At the r2SCAN meta-GGA level, substitutional aluminum (Al_In) with additional fluorine near the a-HfO2/a-In2O3 heterointerface (a-In2O3 side of interface 1, d = 3.0 Å) (remark: one site in one model; a metastable level in HSE06; the glass itself may hold the carrier; involves a charge at which the stack's own anions bond to each other; the same calculation in HSE06 missed its lab check) shows a Fermi level above the amorphous In2O3 VBM at which charge states +1 and 0 have equal formation energy of 0.87 eV.